DFT results

r2SCAN meta-GGA run on Pb3SnTi2O9 (space group P4/mmm) (remark: doubtful: it includes the strain energy of another functional's geometry) finished: heat of formation = -2.3 eV/atom
PET-MAD-S 1.6 (machine-learned potential) run on Mg2Cd2HgSe5 (space group P3m1) finished: heat of formation = -0.9 eV/atom
DFT (PBEsol) run on Ag3 Cu3 Sn2 (space group Pmm2, no. 25) finished: heat of formation = 0.0 eV/atom
r2SCAN meta-GGA run on Mo1 S2 Se2 W1 (space group P3m1, no. 156) (remark: doubtful: it includes the strain energy of another functional's geometry) finished: heat of formation = -0.8 eV/atom
rSCAN run on Ga4TeSeS2 (space group P3m1) (remark: doubtful: it includes the strain energy of another functional's geometry) finished: heat of formation = -0.6 eV/atom
DFT-LDA run on B2 RuSi finished: heat of formation = -0.7 eV/atom; vs measured: RuSi (phase not stated): formation enthalpy = -84.5 kJ/mol (298 K)
r2SCAN meta-GGA run on NbMo2GeSi5 (space group Cm) finished: heat of formation = -0.4 eV/atom
PET-MAD-S 1.6 (machine-learned potential) run on C1 Sn7 (space group P-43m, no. 215) finished: heat of formation = 0.4 eV/atom
DFT-LDA run on Cd2 Se1 Te1 (space group P3m1, no. 156) finished: heat of formation = -0.4 eV/atom
r2SCAN meta-GGA run on C3 Ge7 (space group Imm2, no. 44) (remark: doubtful: it includes the strain energy of another functional's geometry) finished: heat of formation = 0.4 eV/atom
PET-OMat-S (machine-learned potential) run on W3Mo3Co7 (space group R3m) finished: heat of formation = 0.0 eV/atom
MACE-MPA-0 (machine-learned potential) run on CuGaBTe4 (space group I-4) finished: heat of formation = 0.0 eV/atom
PET-MAD-S 1.6+D3(BJ) (machine-learned potential) run on As1 B1 Ga1 N1 (space group P-6m2, no. 187) finished: heat of formation = 0.0 eV/atom
DFT-LDA run on Ga2 In2 Se3 Te1 (space group P3m1, no. 156) (remark: doubtful: it includes the strain energy of another functional's geometry) finished: heat of formation = -0.4 eV/atom
DFT (PBEsol) run on Fe3 Mn1 (space group R-3m, no. 166) finished: heat of formation = 0.1 eV/atom
DFT (PBEsol) run on In1 Li3 (space group Fm-3m, no. 225) finished: heat of formation = -0.3 eV/atom
DFT-LDA run on I2 Te2 Y1, 2D slab (remark: doubtful: it includes the strain energy of another functional's geometry) finished: heat of formation = -1.0 eV/atom
DFT (PBEsol) run on Cd2 O5 Zn3 (space group R3m, no. 160) finished: heat of formation = -1.3 eV/atom
optB86b-vdW run on Al1 Cu2 Ni1 (space group P2/m, no. 10) (remark: doubtful: it includes the strain energy of another functional's geometry) finished: heat of formation = -0.2 eV/atom
AM05 run on N2 Nb3 Ti1 (space group Imm2, no. 44) finished: heat of formation = -1.2 eV/atom
LAK run on Al1 Ni3 (space group Fm-3m, no. 225) (remark: doubtful: it includes the strain energy of another functional's geometry) finished: heat of formation = -0.3 eV/atom; vs measured: Al1 Ni3 (Pm-3m): formation enthalpy = -153.1 kJ/mol, or -0.3967 eV/atom
DFT (PBEsol) run on Pd2InAs (space group Pmn21) finished: heat of formation = -0.5 eV/atom
DFT (PBEsol) run on Ge1 Ni1 Si1 Zr1 (space group Pmn21, no. 31) finished: heat of formation = -0.6 eV/atom
r2SCAN meta-GGA run on Si2 Ti1 V1 (space group Pmm2, no. 25) finished: heat of formation = -0.4 eV/atom